LDA+U run on Cu2AlInW4O16 [C2] (remark: doubtful: it includes the strain energy of another functional's geometry) finished: energy of mixing from CuInW2O8 and CuAlW2O8 in the C2/c structure = 18.73 meV/atom